Relaxed structures from a DFT study of interstitial H near the interface of SiO2 on GaN(1-100)

They can include metastable forms and reference structures, such as a clean host or a free molecule. Learned potentials proposed many of the starting structures, and made any amorphous part.

A periodic cell (Ga80H5N80O70Si35, charge +1), relaxed in r2SCAN:
270
Lattice="12.7344 0 0 0 10.3688 0 -0.7418 0.9081 25.2844" pbc="T T T"
N 10.893 4.698 0.403
Ga 10.902 2.723 0.588
N 4.57 4.835 0.633
Ga 1.39 8.037 0.611
N 10.848 9.883 0.641
N 1.459 10.027 0.605
Ga 1.401 2.789 0.69
N 7.712 4.607 0.699
N 1.394 4.742 0.672
Ga 10.93 7.93 0.651
Ga 7.734 8.011 0.698
Ga 4.589 2.877 0.807
Ga 4.547 8.056 0.811
N 4.617 10.01 0.835
Ga 7.728 2.694 0.948
N 7.693 9.98 0.908
Ga 12.515 0.231 1.497
Ga 9.338 5.357 1.542
Ga 12.478 5.417 1.468
N 12.505 2.182 1.576
Ga 2.965 5.474 1.599
N 9.341 7.305 1.629
N 12.544 7.369 1.59
Ga 9.344 0.204 1.723
Ga 2.981 0.276 1.698
N 9.404 2.15 1.726
N 2.977 2.227 1.69
Ga 6.167 5.42 1.657
N 2.917 7.415 1.68
N 6.157 7.364 1.692
Ga 6.144 0.261 1.843
N 6.108 2.201 1.839
Ga 12.504 2.816 3.415
N 2.965 4.803 3.441
N 9.343 4.767 3.42
N 12.498 4.779 3.35
Ga 12.525 8 3.425
N 12.521 9.964 3.379
Ga 2.961 2.848 3.507
Ga 9.367 2.814 3.521
N 6.147 4.795 3.5
Ga 2.935 8.019 3.508
Ga 6.153 7.993 3.528
Ga 9.346 7.964 3.467
N 9.346 9.921 3.529
N 2.96 9.975 3.509
Ga 6.143 2.846 3.612
N 6.142 9.942 3.619
Ga 1.344 5.422 4.34
Ga 10.94 5.412 4.345
Ga 1.345 0.243 4.374
Ga 10.957 0.216 4.383
N 1.349 2.199 4.386
N 10.956 2.173 4.417
Ga 4.541 5.436 4.404
Ga 7.764 5.415 4.391
N 1.348 7.373 4.421
N 4.533 7.381 4.435
N 7.758 7.359 4.428
N 10.951 7.362 4.396
Ga 4.533 0.241 4.465
Ga 7.765 0.221 4.457
N 4.531 2.195 4.467
N 7.771 2.18 4.454
Ga 1.354 2.829 6.22
Ga 10.933 2.822 6.239
N 1.354 4.785 6.198
N 4.549 4.789 6.248
N 7.754 4.779 6.239
N 10.929 4.779 6.205
Ga 10.947 8.002 6.235
N 1.359 9.967 6.222
N 10.942 9.956 6.232
Ga 4.543 2.835 6.279
Ga 7.759 2.825 6.274
Ga 1.361 8.012 6.253
Ga 4.537 8.012 6.272
Ga 7.751 8.004 6.261
N 4.536 9.962 6.288
N 7.75 9.955 6.287
Ga 2.94 5.426 7.14
Ga 12.509 5.419 7.147
N 2.94 2.189 7.157
N 6.155 2.189 7.175
N 9.349 2.186 7.193
N 12.511 2.185 7.166
Ga 6.156 5.421 7.152
Ga 9.349 5.414 7.152
N -0.209 7.371 7.216
N 2.941 7.379 7.214
N 6.14 7.372 7.179
N 9.358 7.366 7.168
Ga 2.936 10.604 7.169
Ga 6.142 10.601 7.169
Ga 9.354 10.599 7.161
Ga 12.519 10.599 7.16
Ga -0.233 2.829 8.985
Ga 2.948 2.831 8.973
Ga 6.155 2.835 8.997
Ga 9.333 2.828 9.024
N -0.231 4.787 8.999
N 2.94 4.789 8.981
N 6.159 4.789 9.001
N 9.343 4.779 9.004
Ga 6.131 8.012 9.009
Ga 9.36 8.012 8.989
N -0.216 9.958 9.003
N 2.94 9.965 9.009
N 6.135 9.961 9.003
N 9.341 9.966 9.004
Ga -0.192 8.011 9.059
Ga 2.943 8.02 9.061
N 1.358 2.171 9.877
N 4.554 2.182 9.878
Ga 1.358 5.446 9.913
Ga 4.544 5.436 9.876
Ga 7.758 5.401 9.931
Ga 10.92 5.405 9.948
N 7.757 7.355 9.877
Ga 1.363 10.576 9.948
Ga 4.537 10.592 9.916
Ga 7.727 10.621 9.885
Ga 10.935 10.607 9.909
N 7.731 2.206 9.966
N 10.923 2.195 9.953
N 4.537 7.387 9.991
N 10.941 7.361 9.971
N 1.384 7.393 10.099
Ga 1.369 2.863 11.649
Ga 7.749 8.036 11.647
Ga 4.539 2.845 11.671
N 1.347 4.829 11.732
N 4.545 4.803 11.685
N 4.514 9.96 11.746
N 7.712 9.978 11.701
N 10.935 9.952 11.736
Ga 7.699 2.831 11.819
Ga 10.931 2.84 11.782
N 7.773 4.777 11.804
N 10.896 4.791 11.81
Ga 4.553 8.026 11.844
Ga 10.942 8.012 11.773
N 1.359 9.926 11.79
Ga 1.408 8.006 12.013
N 2.941 2.227 12.541
N -0.176 2.145 12.634
Ga 6.128 5.382 12.647
N 6.232 7.339 12.625
Ga 9.317 10.591 12.597
N 9.326 2.149 12.66
N 6.08 2.151 12.74
Ga 2.971 5.407 12.664
N 9.316 7.413 12.685
Ga -0.225 10.549 12.707
Ga 2.945 10.617 12.738
Ga 6.112 10.557 12.679
Ga -0.225 5.345 12.756
Ga 9.328 5.414 12.797
N -0.277 7.307 12.956
N 3.073 7.369 13.119
H 9.356 2.418 13.646
Si 2.89 2.865 14.184
O 5.979 4.441 14.193
O 2.875 4.454 14.175
Si 9.126 8.18 14.239
O 6.098 9.548 14.211
O 9.246 9.755 14.21
H 2.851 10.287 14.216
Si 0.026 2.762 14.264
Si 5.753 2.867 14.34
O -0.21 4.345 14.279
Si 6.322 7.969 14.267
O -0.342 9.606 14.309
Si 12.19 8.055 14.531
O 9.481 5.051 14.596
O 1.499 2.303 14.801
O 4.277 2.365 14.841
Si 3.596 7.485 14.899
O 7.784 7.603 14.923
O 5.173 7.075 14.962
O 11.631 1.93 15.071
O 10.519 7.699 15.078
O 6.71 2.238 15.442
O 3.665 8.925 15.689
O 0.071 7.346 15.822
O 2.798 6.466 15.863
H 10.4 7.066 15.852
Si 9.396 4.71 16.163
Si 11.378 2.289 16.623
O 10.413 3.563 16.646
O 7.943 4.21 16.615
Si 7.285 2.757 16.854
O 8.266 1.528 17.136
O 9.792 6.019 17.088
O 0.056 2.701 17.266
Si 3.915 9.175 17.293
O 10.776 1.034 17.434
Si 0.131 7.628 17.447
Si 2.793 6.421 17.501
O 0.465 9.201 17.538
O 2.841 10.328 17.681
O 1.252 6.601 17.98
O 3.641 7.718 17.968
O 5.319 9.62 17.989
O 6.293 2.984 18.083
Si 9.35 1.088 18.209
O 3.428 5.098 18.162
O 11.499 7.39 18.26
Si 1.478 10.019 18.497
Si 10.144 6.58 18.619
Si 0.44 2.515 18.826
O 8.999 10.023 18.776
O 0.836 0.981 19.095
O 1.635 3.499 19.13
O 8.916 7.51 19.075
O 9.392 2.239 19.346
O 4.139 2.788 19.372
Si 3.111 4.023 19.351
Si 5.727 2.56 19.53
Si 5.636 9.846 19.596
O 11.932 2.941 19.741
O 1.832 8.998 19.67
O 6.057 1.018 19.827
Si 8.546 8.895 19.825
O 10.409 5.582 19.877
O 6.937 8.97 20.051
Si 10.591 2.388 20.433
O 4.307 9.563 20.5
O 6.365 3.423 20.748
O 3.155 4.665 20.819
Si 2.916 8.77 20.834
O 10.895 0.898 20.941
O 3.305 7.225 20.889
O 8.158 5.328 21.128
O 5.485 5.843 21.228
O 9.445 9.067 21.175
Si 9.756 5.082 21.306
O 10.097 3.506 21.481
Si 6.685 4.794 21.542
Si 3.885 5.893 21.533
O 12.066 8.976 21.772
Si 10.719 9.896 21.784
O 2.066 9.148 22.143
O 10.343 5.79 22.672
Si 0.586 9.284 22.796
O 3.475 5.806 23.106
O 0.309 10.869 23.118
O 6.708 4.673 23.162
O 10.513 10.416 23.292
O 2.625 0.885 23.85
O 8.204 11.039 23.824
O 8.268 6.6 23.936
O 5.423 11.071 23.892
Si 9.876 6.468 24.089
O 5.627 6.812 24.128
O 0.553 8.42 24.157
Si 9.74 1.028 24.281
Si 1.091 1.284 24.266
Si 6.898 5.848 24.252
O 10.091 2.592 24.357
O 0.781 2.848 24.369
Si 4.035 6.625 24.372
O 10.438 7.927 24.362
Si 6.855 1.168 24.549
Si 4.026 1.3 24.507
O 4.07 2.896 24.547
O 3.477 8.108 24.523
H 7.041 8.719 24.475
O 6.949 2.742 24.667
H 0.687 5.988 24.99

A periodic cell (Ga80H5N80O70Si35, charge -1), relaxed in r2SCAN:
270
Lattice="12.7344 0 0 0 10.3688 0 -0.7418 0.9081 25.2844" pbc="T T T"
N 10.882 4.705 0.396
Ga 10.893 2.736 0.581
N 4.556 4.833 0.616
Ga 10.916 7.943 0.64
Ga 1.368 8.033 0.608
N 10.838 9.898 0.641
N 1.452 10.02 0.605
Ga 1.393 2.786 0.671
N 7.697 4.609 0.682
N 1.382 4.742 0.66
Ga 7.725 8.02 0.682
Ga 4.579 2.878 0.794
Ga 4.532 8.053 0.794
N 4.605 10.008 0.825
Ga 7.719 2.703 0.944
N 7.682 9.99 0.901
Ga 12.507 0.237 1.488
Ga 9.325 5.366 1.521
Ga 12.464 5.423 1.456
N 12.5 2.188 1.567
Ga 6.158 5.425 1.634
Ga 2.955 5.475 1.585
N 9.326 7.315 1.621
N 12.525 7.374 1.593
Ga 9.335 0.214 1.715
Ga 2.971 0.278 1.689
N 2.968 2.23 1.682
N 9.394 2.159 1.72
N 2.904 7.416 1.672
N 6.145 7.369 1.677
Ga 6.132 0.266 1.831
N 6.096 2.205 1.831
N 12.499 4.788 3.343
Ga 12.505 2.826 3.407
N 2.965 4.811 3.43
N 9.342 4.78 3.406
Ga 12.52 8.009 3.422
N 12.521 9.974 3.373
Ga 9.367 2.827 3.514
Ga 2.959 2.856 3.499
N 6.147 4.805 3.484
Ga 2.932 8.025 3.498
Ga 6.15 8.001 3.514
Ga 9.342 7.973 3.457
N 9.345 9.932 3.521
N 2.959 9.983 3.5
Ga 6.141 2.856 3.603
N 6.141 9.951 3.607
Ga 1.345 5.432 4.335
Ga 10.939 5.423 4.338
Ga 7.764 0.232 4.448
Ga 10.957 0.228 4.376
Ga 1.346 0.253 4.369
N 1.35 2.209 4.38
N 7.769 2.192 4.444
N 10.956 2.186 4.408
Ga 4.543 5.446 4.394
Ga 7.764 5.426 4.381
N 1.347 7.384 4.412
N 4.533 7.391 4.421
N 7.755 7.371 4.416
N 10.947 7.373 4.388
Ga 4.534 0.251 4.456
N 4.53 2.206 4.458
Ga 1.364 2.843 6.219
Ga 10.943 2.837 6.235
N 1.366 4.799 6.191
N 4.562 4.802 6.234
N 7.763 4.792 6.226
N 10.938 4.793 6.195
Ga 1.37 8.025 6.249
Ga 10.953 8.015 6.231
N 1.368 9.981 6.212
N 10.952 9.97 6.22
Ga 4.553 2.848 6.274
Ga 7.768 2.838 6.269
Ga 4.546 8.024 6.264
Ga 7.756 8.016 6.254
N 4.546 9.974 6.273
N 7.759 9.968 6.272
N 2.952 2.204 7.149
Ga 2.957 5.44 7.138
Ga 12.519 5.435 7.147
N 6.165 2.203 7.164
N 9.359 2.201 7.182
N 12.521 2.201 7.159
Ga 6.168 5.434 7.151
Ga 9.358 5.428 7.152
N -0.2 7.388 7.201
N 2.953 7.393 7.2
N 6.147 7.384 7.166
N 9.363 7.38 7.153
Ga -0.205 10.614 7.158
Ga 2.949 10.618 7.164
Ga 6.151 10.614 7.162
Ga 9.364 10.613 7.155
Ga -0.213 2.849 8.989
Ga 2.974 2.846 8.976
Ga 6.176 2.847 8.998
Ga 9.353 2.843 9.026
N -0.21 4.806 8.991
N 2.972 4.804 8.97
N 6.181 4.799 8.99
N 9.361 4.793 8.994
Ga 6.146 8.022 9.009
Ga 9.373 8.025 8.986
N -0.197 9.978 8.99
N 2.963 9.98 8.991
N 6.15 9.972 8.982
N 9.361 9.981 8.986
Ga -0.175 8.029 9.056
Ga 2.964 8.034 9.059
N 1.382 2.192 9.867
N 4.579 2.194 9.873
N 10.945 2.216 9.947
Ga 4.575 5.445 9.891
Ga 7.776 5.412 9.944
Ga 1.389 5.469 9.905
N 7.768 7.365 9.857
N 10.956 7.379 9.943
Ga 1.388 10.596 9.941
Ga 4.558 10.602 9.914
Ga 7.744 10.63 9.876
Ga 10.952 10.625 9.91
N 7.753 2.217 9.954
Ga 10.936 5.424 9.954
N 4.555 7.396 9.984
N 1.407 7.415 10.074
Ga 7.777 8.034 11.649
Ga 4.586 2.85 11.685
Ga 1.408 2.885 11.651
N 4.589 4.808 11.695
N 1.395 4.85 11.708
N 4.543 9.961 11.727
N 7.732 9.98 11.668
N 10.96 9.976 11.721
Ga 7.733 2.838 11.827
Ga 10.962 2.865 11.794
N 7.803 4.779 11.797
N 10.921 4.813 11.807
Ga 10.959 8.028 11.764
N 1.397 9.958 11.763
Ga 4.583 8.026 11.86
Ga 1.425 8.038 12.017
N 2.984 2.234 12.531
N -0.139 2.182 12.627
N 6.258 7.323 12.615
N 9.328 7.431 12.642
Ga 9.335 10.594 12.595
N 6.12 2.133 12.731
N 9.36 2.158 12.651
Ga -0.189 5.412 12.722
Ga 3.004 5.43 12.669
Ga 6.171 5.358 12.695
Ga 6.149 10.547 12.669
Ga -0.192 10.583 12.699
Ga 2.979 10.625 12.73
Ga 9.352 5.451 12.829
N -0.239 7.36 12.875
N 3.103 7.388 13.119
H 9.388 2.416 13.641
Si 2.956 2.872 14.182
O -0.056 4.428 14.226
O 6.095 4.361 14.22
O 2.984 4.459 14.166
O 6.073 9.528 14.181
O 9.151 9.778 14.177
H 2.908 10.266 14.202
Si 0.087 2.837 14.253
Si 6.369 7.961 14.262
Si 9.217 8.186 14.256
O -0.232 9.646 14.263
Si 5.843 2.787 14.384
Si 12.155 8.1 14.489
O 9.421 5.089 14.604
O 1.551 2.326 14.774
O 4.33 2.342 14.839
O 5.205 7.065 14.945
Si 3.632 7.499 14.927
O 7.829 7.606 14.887
O 10.614 7.77 14.926
O 11.651 2.135 15.085
O 6.752 1.996 15.423
O 0.19 7.372 15.69
O 3.715 8.922 15.741
O 2.828 6.464 15.861
Si 9.35 4.77 16.196
O 8.049 3.884 16.495
Si 11.487 2.569 16.653
O 10.645 3.932 16.664
Si 7.564 2.377 16.788
O 8.7 1.272 16.86
O 0.226 2.948 17.246
O 9.272 6.001 17.252
Si 0.028 7.567 17.31
Si 3.851 9.171 17.365
O 11.034 1.32 17.483
Si 2.705 6.42 17.495
O 0.339 9.137 17.516
O 2.718 10.28 17.691
O 1.153 6.569 17.914
O 11.358 7.26 17.998
O 3.542 7.708 18.01
O 6.674 2.482 18.122
O 5.207 9.636 18.132
Si 9.571 0.78 18.209
O 3.326 5.103 18.163
H 10.382 9.928 18.548
Si 1.328 9.968 18.471
Si 9.949 6.692 18.554
Si 0.465 2.525 18.792
O 8.203 10.361 18.893
O 0.687 0.944 19.017
O 4.379 2.904 19.096
O 8.887 7.781 19.069
O 9.488 2.1 19.267
O 1.795 3.252 19.254
Si 3.202 3.956 19.308
Si 5.873 2.454 19.503
O 11.992 3.037 19.724
O 1.675 8.971 19.68
Si 8.323 9.089 19.841
Si 5.511 9.803 19.756
O 10.323 5.776 19.868
O 5.81 0.977 20.131
Si 10.621 2.436 20.337
O 6.743 8.862 20.268
O 4.146 9.45 20.589
O 6.442 3.452 20.672
O 3.286 4.518 20.82
O 3.128 7.092 20.829
Si 2.757 8.658 20.818
O 11.008 1.043 21.061
O 8.126 5.429 21.149
O 9.33 9.308 21.138
Si 9.728 5.159 21.246
O 5.466 5.876 21.213
O 10.06 3.584 21.345
Si 6.674 4.82 21.494
Si 3.862 5.843 21.491
Si 10.663 10 21.747
O 11.951 8.98 21.773
O 1.94 8.994 22.163
O 10.327 5.799 22.663
Si 0.473 9.228 22.796
O 6.668 4.677 23.129
O 3.467 5.794 23.081
O 0.287 10.823 23.136
O 10.492 10.416 23.309
O 2.615 0.855 23.833
O 8.19 11.063 23.828
O 8.248 6.598 23.939
O 5.41 11.069 23.89
Si 9.857 6.472 24.065
O 5.61 6.819 24.131
Si 6.876 5.84 24.221
O 0.448 8.382 24.179
Si 9.73 1.044 24.271
Si 1.08 1.256 24.251
Si 4.017 6.619 24.343
O 10.075 2.611 24.355
O 0.78 2.823 24.363
O 10.402 7.932 24.366
Si 6.839 1.182 24.541
Si 4.008 1.292 24.491
O 4.036 2.887 24.538
O 3.446 8.096 24.515
H 7.033 8.73 24.46
O 6.913 2.756 24.663
H 0.671 5.998 24.981

A periodic cell (Ga80H5N80O70Si35, charge -1), relaxed in r2SCAN:
270
Lattice="12.7344 0 0 0 10.3688 0 -0.7418 0.9081 25.2844" pbc="T T T"
N 10.883 4.718 0.497
Ga 10.902 2.74 0.61
N 4.572 4.85 0.622
Ga 1.389 8.054 0.606
N 10.851 9.903 0.649
N 1.461 10.045 0.602
Ga 1.4 2.808 0.684
N 7.711 4.624 0.715
N 1.386 4.762 0.671
Ga 7.738 8.029 0.697
Ga 10.933 7.954 0.675
Ga 4.592 2.895 0.799
Ga 4.548 8.068 0.795
N 4.62 10.024 0.826
Ga 7.729 2.712 0.949
N 7.696 9.997 0.907
Ga 12.52 0.249 1.499
Ga 12.483 5.44 1.499
N 12.512 2.199 1.578
Ga 9.325 5.379 1.581
Ga 2.966 5.492 1.586
N 9.336 7.327 1.639
N 12.553 7.392 1.603
Ga 9.345 0.223 1.726
Ga 2.984 0.294 1.69
N 2.979 2.245 1.678
N 9.4 2.165 1.732
Ga 6.164 5.438 1.653
N 2.92 7.433 1.668
N 6.157 7.381 1.681
Ga 6.145 0.278 1.837
N 6.107 2.217 1.832
Ga 12.511 2.834 3.419
N 2.969 4.822 3.425
N 9.342 4.784 3.439
N 12.507 4.796 3.363
Ga 12.533 8.022 3.434
N 12.527 9.985 3.376
Ga 9.369 2.832 3.527
Ga 2.965 2.866 3.499
N 6.149 4.813 3.492
Ga 2.941 8.036 3.498
Ga 6.156 8.011 3.521
Ga 9.348 7.986 3.474
N 9.351 9.941 3.527
N 2.964 9.993 3.496
Ga 6.146 2.864 3.607
N 6.147 9.959 3.608
Ga 1.355 5.441 4.342
Ga 10.963 0.235 4.383
Ga 1.352 0.261 4.372
N 1.358 2.216 4.375
N 7.771 2.196 4.444
N 10.961 2.191 4.409
Ga 7.762 5.434 4.397
Ga 10.945 5.431 4.355
Ga 4.543 5.454 4.396
N 1.358 7.391 4.412
N 4.538 7.399 4.417
N 7.758 7.378 4.42
N 10.957 7.38 4.389
Ga 7.768 0.239 4.455
Ga 4.538 0.259 4.455
N 4.534 2.212 4.451
Ga 1.363 2.845 6.217
Ga 10.941 2.839 6.237
N 1.365 4.8 6.184
N 4.555 4.805 6.226
N 7.759 4.793 6.228
N 10.937 4.794 6.197
Ga 10.955 8.018 6.236
N 1.367 9.983 6.208
N 10.951 9.971 6.22
Ga 7.766 2.84 6.27
Ga 4.551 2.852 6.269
Ga 1.371 8.028 6.25
Ga 4.545 8.028 6.263
Ga 7.757 8.02 6.26
N 4.545 9.977 6.266
N 7.76 9.97 6.272
N 2.95 2.203 7.137
N 12.52 2.198 7.146
Ga 2.95 5.441 7.133
Ga 6.16 5.436 7.143
Ga 12.52 5.435 7.142
N 9.364 7.38 7.149
N 6.16 2.202 7.151
N 9.356 2.199 7.173
Ga 9.356 5.428 7.151
N -0.199 7.387 7.196
N 2.953 7.393 7.192
N 6.146 7.386 7.158
Ga -0.208 10.613 7.159
Ga 2.948 10.619 7.158
Ga 6.15 10.616 7.158
Ga 9.364 10.613 7.16
Ga -0.226 2.841 8.976
Ga 2.962 2.843 8.964
Ga 6.167 2.846 8.985
Ga 9.344 2.838 9.02
N -0.218 4.797 8.971
N 2.953 4.799 8.956
N 6.164 4.798 8.968
N 9.354 4.788 8.979
Ga 6.143 8.022 9.003
Ga 9.371 8.022 8.986
N -0.206 9.97 8.985
N 2.959 9.975 8.978
N 6.145 9.97 8.972
N 9.357 9.976 8.984
Ga -0.181 8.023 9.056
Ga 2.956 8.03 9.052
N 1.371 2.181 9.843
N 7.764 7.364 9.847
N 4.568 2.188 9.852
N 7.739 2.21 9.933
N 10.936 2.199 9.926
Ga 4.558 5.443 9.863
Ga 7.764 5.409 9.919
Ga 10.931 5.418 9.939
Ga 1.368 5.457 9.898
N 10.952 7.374 9.94
Ga 1.382 10.587 9.926
Ga 4.553 10.598 9.901
Ga 7.738 10.626 9.872
Ga 10.946 10.61 9.919
N 4.549 7.394 9.967
N 1.401 7.402 10.062
Ga 1.378 2.873 11.625
Ga 7.78 8.025 11.644
Ga 4.565 2.846 11.659
N 1.363 4.833 11.699
N 4.559 4.803 11.654
N 7.768 4.777 11.745
N 1.395 9.933 11.737
N 10.948 9.948 11.735
N 4.539 9.958 11.712
N 7.726 9.975 11.661
Ga 7.719 2.844 11.805
Ga 10.939 2.862 11.771
N 10.92 4.801 11.762
Ga 4.577 8.024 11.839
Ga 10.948 7.992 11.778
Ga 1.414 8.014 12.005
N 2.955 2.223 12.493
N -0.16 2.146 12.589
N 9.34 2.162 12.619
Ga 2.986 5.406 12.636
Ga 6.154 5.371 12.633
N 6.247 7.33 12.598
Ga 9.323 10.613 12.598
N 6.099 2.137 12.717
Ga -0.222 5.361 12.739
N 9.318 7.401 12.652
Ga 6.143 10.546 12.662
Ga -0.189 10.553 12.681
Ga 2.967 10.614 12.704
Ga 9.333 5.377 12.839
N -0.234 7.32 12.888
N 3.098 7.362 13.089
H 9.356 2.561 13.572
Si 2.899 2.854 14.141
O 2.886 4.44 14.133
Si 0.042 2.745 14.232
O -0.156 4.33 14.235
O 5.923 4.414 14.153
Si 6.364 7.958 14.248
Si 9.205 8.204 14.237
O 6.064 9.527 14.177
O -0.102 9.616 14.249
O 9.083 9.796 14.175
H 2.903 10.272 14.176
Si 5.757 2.838 14.33
O 9.377 4.537 14.396
Si 12.194 8.098 14.49
O 1.52 2.281 14.755
O 4.269 2.33 14.797
O 5.2 7.07 14.938
Si 3.619 7.462 14.872
O 7.825 7.601 14.877
O 10.635 7.887 14.882
O 11.696 1.867 15.042
O 6.647 2.176 15.462
O 0.164 7.364 15.734
O 3.651 8.894 15.669
O 2.827 6.423 15.819
H 9.807 6.195 15.944
Si 9.401 4.823 16.201
O 7.87 4.243 16.378
O 10.433 3.567 16.482
Si 11.376 2.321 16.566
Si 7.313 2.823 16.791
O 8.279 1.589 17.133
O 0.069 2.709 17.237
Si 3.821 9.137 17.279
O 10.789 1.076 17.421
Si 2.738 6.375 17.449
Si 0.003 7.473 17.362
O 2.667 10.225 17.617
O 0.261 9.045 17.676
O 1.194 6.51 17.911
O 9.453 5.219 17.958
O 11.355 7.063 18.042
O 3.573 7.674 17.954
O 5.204 9.637 17.985
O 6.358 3.061 18.073
O 3.38 5.05 18.111
Si 9.36 1.105 18.182
Si 1.339 9.91 18.496
O 9.007 10.018 18.719
Si 0.429 2.464 18.787
Si 10.088 6.369 18.813
O 0.719 0.901 19.062
O 1.7 3.334 19.155
O 8.97 7.498 19.185
Si 3.118 4.008 19.334
O 9.396 2.189 19.388
O 4.229 2.856 19.427
Si 5.818 2.603 19.506
Si 5.625 9.88 19.561
O 11.946 2.964 19.71
O 1.829 8.966 19.694
O 6.094 1.041 19.767
Si 8.559 8.912 19.795
O 6.93 8.994 19.991
O 10.621 5.824 20.276
Si 10.621 2.398 20.42
O 4.303 9.646 20.506
O 6.48 3.402 20.768
O 3.115 4.744 20.767
Si 2.937 8.81 20.838
O 3.421 7.294 20.948
O 10.983 0.931 20.969
O 5.526 5.791 21.212
O 9.408 9.178 21.18
O 8.246 5.327 21.252
O 10.148 3.484 21.511
Si 9.848 5.077 21.468
Si 3.928 5.901 21.508
Si 6.756 4.78 21.56
O 12.053 8.982 21.787
Si 10.72 9.932 21.777
O 2.069 9.171 22.149
Si 0.584 9.294 22.788
O 10.394 5.641 22.915
O 3.523 5.79 23.091
O 0.311 10.88 23.122
O 6.712 4.695 23.192
O 10.522 10.431 23.304
O 2.628 0.906 23.846
O 8.211 11.059 23.829
O 5.428 11.085 23.89
O 8.284 6.636 23.992
O 5.643 6.845 24.144
Si 9.884 6.465 24.198
O 0.559 8.434 24.157
Si 9.749 1.046 24.283
Si 1.092 1.3 24.261
Si 6.91 5.874 24.267
O 10.09 2.612 24.379
O 0.785 2.864 24.366
Si 4.048 6.633 24.354
O 10.46 7.929 24.411
Si 6.861 1.183 24.549
Si 4.03 1.316 24.5
O 4.077 2.912 24.541
O 3.477 8.111 24.51
H 7.052 8.754 24.472
O 6.949 2.755 24.671
H 0.664 6.014 24.991
